Calculated properties

r2SCAN predicts that AuYb (space group Pnma) has a modulus of elasticity in shear of 26 GPa and an elastic modulus (E) of 69 GPa.
PBE gives Zn3Gd (space group Pnma) a modulus of elasticity in shear of 33.7 GPa and an elastic modulus (E) of 87 GPa.
r2SCAN gives Y2LiC (space group P-3m1) a modulus of elasticity in shear of 25 GPa and an elastic modulus (E) of 61 GPa.
r2SCAN gives Gd2Bi (space group I4/mmm) a modulus of elasticity in shear of 17 GPa and an elastic modulus (E) of 47 GPa.
r2SCAN+rVV10 gives ThPrSbS (space group P63mc) a modulus of elasticity in shear of 43 GPa and an elastic modulus (E) of 112 GPa.
r2SCAN predicts that NbV4C4 (space group I4/m) has a modulus of elasticity in shear of 135 GPa and an elastic modulus (E) of 342 GPa.
r2SCAN predicts that PaLiO3 (space group Pnma) has a modulus of elasticity in shear of 76 GPa and an elastic modulus (E) of 191 GPa.
r2SCAN predicts that W2Ba3O9 (space group R-3c) has a modulus of elasticity in shear of 26 GPa and an elastic modulus (E) of 69 GPa.
PBE predicts that RuNi3TmB4 (space group Pmn21) has a modulus of elasticity in shear of 88 GPa and an elastic modulus (E) of 232 GPa.
PBE gives Mo2Ti3C5 (space group R-3m) a modulus of elasticity in shear of 204 GPa and an elastic modulus (E) of 495 GPa.
r2SCAN+rVV10 gives SnTl4Te3 (space group R-3m) a modulus of elasticity in shear of 16 GPa and an elastic modulus (E) of 40 GPa.
r2SCAN gives GaRu4Ti2As (space group P4/mmm) a modulus of elasticity in shear of 123 GPa and an elastic modulus (E) of 316 GPa.
PBE predicts that RuSc2B6 (space group P2/m) has a modulus of elasticity in shear of 172 GPa and an elastic modulus (E) of 408 GPa.
r2SCAN+rVV10 predicts that Mg2RbHTe2 (space group P4/mmm) has a modulus of elasticity in shear of 20.1 GPa and an elastic modulus (E) of 49 GPa.
r2SCAN gives Ba3SiO5 (space group I4/mcm) a modulus of elasticity in shear of 40 GPa and an elastic modulus (E) of 103 GPa.
r2SCAN predicts that Os6GaB3 (space group P63/mmc) has a modulus of elasticity in shear of 163 GPa and an elastic modulus (E) of 422 GPa.
r2SCAN gives AlMn4V2As (space group P4/mmm) a modulus of elasticity in shear of 50 GPa and an elastic modulus (E) of 127 GPa.
r2SCAN+U gives CoAl3O6 (space group R3) a modulus of elasticity in shear of 165 GPa and an elastic modulus (E) of 408 GPa.
r2SCAN gives MoZr2B2 (space group P4/mbm) a modulus of elasticity in shear of 128 GPa and an elastic modulus (E) of 316 GPa.
PBE gives C14 CeOs2 (space group P63/mmc) a modulus of elasticity in shear of 27.3 GPa and an elastic modulus (E) of 79 GPa.
r2SCAN+rVV10 gives silver plumbite (space group C2/c) a modulus of elasticity in shear of 17 GPa and an elastic modulus (E) of 47 GPa.
r2SCAN gives BiPdEu (space group Pnma) a modulus of elasticity in shear of 30 GPa and an elastic modulus (E) of 77 GPa.
r2SCAN+rVV10 gives ZnLaPO (space group P4/nmm) a modulus of elasticity in shear of 48 GPa and an elastic modulus (E) of 120 GPa.
r2SCAN predicts that Ti4Cd2N3 (space group R-3m) has a modulus of elasticity in shear of 101 GPa and an elastic modulus (E) of 252 GPa.